Crystal, System, Theory, Remark, Result
α-cristobalite SiO₂(101) with 4.9 Q³ silanols/nm², "Si atom (in H3OSi; bonded to 2 H and O, and to O of the surface) of the adsorbed product of the step O-SiH2I* + H2O → O-SiH2(OH)* + HI (earlier: SiH2I2 binds at O-H and loses I as HI), adsorbate coverage of 0.61 per nm²", r2SCAN ΔSCF on r2SCAN+rVV10 geometries, "its lab check passed, but had no case like this; the product may have lower forms", "core-level Si 2p3/2 binding energy (from the vacuum level of the adsorbate-free surface, calibrated to one measured line) 107.83 eV; core-level Si 2p3/2 binding-energy shift (relative to the substrate's own line) -0.81 eV; initial-state part of the Si 2p3/2 shift (relative to the substrate's own line) -1.01 eV; final-state (screening) part of the Si 2p3/2 shift (relative to the substrate's own line) 0.20 eV"
hydrogen-free a-SiOC containing 9 at.% carbon (Si₄₂C₁₀O₆₄ cell), one CO molecule, r2SCAN+rVV10, "not checked against measurements; the glass is a bond-switching model; for the intact gas, which may also react with the glass", "solution energy at the lowest site (from the free gas, negative if bound, median over 5 cells) -0.34 eV; solution energy at the lowest site with zero-point energy (from the free gas, negative if bound, median over 5 cells) -0.32 eV"
low-density a-InGaZnO₄ (ρ = 4.75 g/cm³), "Ga atom (bonded to 4 O; 3.46 Å from the defect) at interstitial H (charge -1; as a hydroxyl; nearest metals Zn at 2.3 Å, Ga at 2.3 Å, In at 2.6 Å, In at 2.8 Å and In at 2.8 Å)", DFT (r2SCAN), "not checked against measurements; a learned potential made the glass; it may ionize in a larger cell; metals trap two of the electrons, and in HSE06 such forms are almost never as stable as charge +1; includes a lasting rearrangement of the glass; without the cell's charged background, about 0.2 eV higher per unit of positive charge; with the core hole its sign may differ", initial-state Ga 1s binding-energy shift (relative to its element's mean in the defect-free film) -0.13 eV; initial-state Ga 1s binding-energy shift (relative to the same atom without the defect) -0.11 eV
Sn at the Σ = 9 (114)[11̄0] symmetric tilt grain boundary in bcc Mo, "substitutional at Mo site, 2.37 solute atoms/nm²", LAK + Landauer transport, the same calculation in r2SCAN missed its lab check on pure metals' clean boundaries; may not be converged, specific resistance added to the clean boundary's 0.029 fΩ m²; specific resistance 0.988 fΩ m²; mean electron reflection probability 53.9 %; Landauer conductance per area 0.5456 ×10¹⁵ S/m²
bare GaN(10-10), "ordered monolayer of the thiol C18H38S (R-SH → RS* + H*, R = octadecyl, H* on a surface anion), 3.04 molecules per nm², 1 per cell", r2SCAN+rVV10 on rev-vdW-DF2 geometries, this kind of calculation missed its lab check; such changes were mostly too negative, "change in work function on coating (the step in the vacuum level, with no band bending) -0.15 eV"
4H-silicon carbide, "Hg dopant on a Si site (Hg_Si), lowest-energy configuration for each charge state", hybrid DFT (HSE06), not checked against measurements, lowest principal value of the elastic dipole (positive if it expands the crystal) (charge 0) 12.6 eV; middle principal value of the elastic dipole (positive if it expands the crystal) (charge 0) 12.6 eV; highest principal value of the elastic dipole (positive if it expands the crystal) (charge 0) 21.8 eV
isolated neutral Br–Mo atom pair, "most stable electronic state found, E = 0 for the dissociated atoms", scalar-relativistic CCSD(T), not checked against measurements, interaction energy (1.6 Å apart) 12.23 eV; interaction energy (1.8 Å apart) 3.014 eV; interaction energy (2 Å apart) -1.177 eV; interaction energy (2.2 Å apart) -2.833 eV
HSO₄⁻ in water, "singlet, protonated at sulfuryl O; ligand, in any protonation state: sulfate", B3LYP-D4/C-PCM with no outer waters, -, O-H bond length of the most positive H 0.975 Å; zero-point energy 70.0 kJ/mol
single interstitial Cu atom in a-GeO₂, "charge 0 e, most stable site in each amorphous cell, cell-averaged", HSE06 on r2SCAN geometries, not checked against measurements; a learned potential made the glass, solution energy (against a free Cu atom) -1.74 eV
wurtzite Al₀.₇₅Sc₀.₂₅N:Zr with 6.25% cation-site substitution and 2.08% of cation sites vacant for charge compensation, "unstressed, disorder represented by a single Al₃₂Sc₁₂Zr₃N₄₈ quasirandom cell", DFT (r2SCAN), not checked against measurements, lattice constant a 3.279 Å; lattice constant c 4.949 Å
gas-phase dissociative electron attachment e⁻ + SnEt3 → SnEt2⁻ + C2H5, -, B2GP-PLYP-D3(BJ)//ωB97X-D3(BJ), not checked against measurements, thermochemical threshold energy at 0 K 0.67 eV
gas-phase reaction Rh(hfac)(chd) → Rh(hfac) + chd, "chd: 1,3-cyclohexadiene, hfac: hexafluoroacetylacetonato", PBE0-D3(BJ), not checked against measurements; a ground state's spin is unsure, bond dissociation enthalpy at 298 K 312.7 kJ/mol; reaction entropy at 298 K and 1 bar 213 J/(mol K)